Computed values

- CdCu2GeSSe3 in Cm, No. 8, P = 2 GPa: r²SCAN0 volume 21.5 Å³/atom
- Ag3Rb2FrP2 in R-3m, No. 166: LAK volume 31.1 Å³/atom